Computed values

Formula, Symmetry, Functional, Result
chromium titanium telluride (CrTiTe₄), "C2/m, No. 12", r2SCAN+rVV10, abs(m_spin) on Cr (SOC) 2.98 μ_B; total spin mag. moment incl. SO coupling 2.71 μB per formula unit
FePaV2O6, P1, r2SCAN+U, abs(m_spin) on Fe (SOC) 3.41 μ_B
Li2NpTiS4, P2/m, DFT (r2SCAN), abs(m_spin) on Np (SOC) 3.12 μ_B; abs(m_spin) on Ti (SOC) 1.10 μ_B
hafnium manganese silicide (Hf₂Mn₃Si), "P6₃/mmc, No. 194", DFT (r2SCAN), abs(m_spin) on Hf (SOC) 0.29 μ_B; total spin mag. moment incl. SO coupling 1.46 μB per formula unit
CsRhTeO6, P312, DFT (r2SCAN), abs(m_spin) on Rh (SOC) 0.86 μ_B
inverse trirutile Mn₂TeO₆, "P4₂/mnm, No. 136", r2SCAN+U, abs(m_spin) on Mn (SOC) 3.42 μ_B
TlMnH₂Cl₈, "C2/m, No. 12", r2SCAN+U+rVV10, abs(m_spin) on Mn (SOC) 3.76 μ_B
PuO₂(NO₃), "Imm2, No. 44", r2SCAN+rVV10, abs(m_spin) on Pu (SOC) 2.20 μ_B